Calculated properties

vdW-DF2 predicts that SiHCl<sub>3</sub> adsorbed on the clean TiN(100) surface (intact molecule, surface coverage 0.86 nm^-2) (remark: at best metastable, as a reacted form is lower in r2SCAN+rVV10) has a closest bonding distance of adsorbate Si to surface N of 1.72 Å.